Simulation summary

monoclinic RaCuFeF7 [C2, No. 5] by HSE -> calculated band gap 4.3 eV
tetragonal Hf2TiO6 [P42/mnm, No. 136] by HSE -> calculated band gap 4.3 eV
ScMg3Au2 [Pmc21] by r²SCAN -> calculated band gap 0.0 eV
Fe2(TeO3)Cl2 [P21/m] by HSE -> calculated band gap 3.2 eV
orthorhombic Ca2IrO4 [Pbca, No. 61] by HSE -> calculated band gap 1.4 eV
orthorhombic BaLaAuTe3 [Pnma, No. 62] by HSE -> calculated band gap 1.4 eV
tetragonal Zr2Ir2In [P4/mbm, No. 127] by r²SCAN -> calculated band gap 0.0 eV
monoclinic Rb2MoCl2F4 [C2/m, No. 12] by HSE -> calculated band gap 2.6 eV